HSE06 ΔSCF on r2SCAN+rVV10 geometries predicts that a surface Zn atom (bonded to 3 O, and to O of the adsorbate; 1.3 Å below the adsorbate-free surface's top heavy atom) beside the adsorbed product of the step O-SnMe3* + H2O → O-SnMe2(OH)* + CH4 (earlier: SnMe4 binds at O-H and loses Me as CH4) on hydroxylated (0001) surface of wurtzite ZnO with 5.6 bridging OH groups per nm² (coverage = 0.92/nm2) (remark: its lab check passed, but had no case like this; the slab has an unscreened polarization field; the slab's own field lowers the top's lines by roughly 0.2 eV against the substrate's; the product may have lower forms) has a core-level Zn 2p3/2 binding-energy shift (relative to the substrate's own line) of 0.15 eV.